DFT-PBEsol predicts that Co$_2$Pd$_2$GeSi$_3$ (Pm) has a cell volume per atom of 13 Å³/atom.

PBEsol+D3(BJ) gives BaAlSiH (P3m1) (+3% isotropic strain within the (10-10) plane) a cell volume per atom of 21 Å³/atom.

DFT (r2SCAN) gives NbWCN (Pmm2) (applied [010]–[001] shear of +4.5%) a density of states within about 0.2 eV of the Fermi energy of 0.101 states/eV per atom, an E$_{strained}$ − E$_{unstrained}$ of 14.84 meV/atom and a σ$_{shear}$ of 9.664 GPa.

DFT-PBEsol gives In3B5As8 (Pm) an average In-site bond length (first coordination sphere) of 2.586 Å.

r²SCAN+D3(BJ) gives NbReS2Se2 (P-6m2) (+3% biaxial strain in the (0001) plane) a cell volume per atom of 21 Å³/atom.

DFT-PBE gives Al4P3Sb (Amm2) a formation energy from the elements of -0.4 eV/atom.

DFT-PBEsol gives PbFe$_2$SnO$_6$ (lead iron tin oxide) (R3) (uniaxial [0001] strain of -0.8%) an a-axis length of 5.396 Å, a length of lattice vector c of 13.99 Å, a density of 7.537 g/cm^3, a mean nearest-neighbor separation of 2.005 Å, a minimum first-shell coordination distance d$_{min}$ of Pb of 2.417 Å and a maximum distance from Pb to its first-shell neighbors of 2.584 Å.

rev-vdW-DF2 gives InBP$_2$ (P-6m2) a cell volume per atom of 23 Å³/atom.